Simulation summary

crystal  space group  system  functional  result
Rh₂Cu₅(100) slab  C2/c  slab thickness = 11.4 Å  HSEsol  density of states within about 0.2 eV of the Fermi level 0.432 states/eV per atom
Ce₂Si₇  Cmmm  Ga atom occupying a Si lattice site (Ga(Si)) (4-fold site), on 1 of 28 sublattice sites  DFT-r2SCAN  lattice constant a 7.063 Å; lattice constant b 9.935 Å; lattice constant c 4.446 Å; mean distance from the doped site to its 4 nearest neighbours 2.591 Å; change in volume per atom 0.435 %
MgZn7O8  C2/m  Ni substituting for Zn (site 1 of 4), 1 in 21  r2SCAN+rVV10  net spin moment of the cell 2 μB; largest spin moment on one atom 1.655 μB
Ti₅CN₄(110) slab  I4/mmm  slab thickness = 6.3 Å  DFT-r2SCAN  mean distance to the nearest neighbour 2.059 Å; distance between the film's outermost nuclei 4.434 Å; shortest distance between two atoms 1.982 Å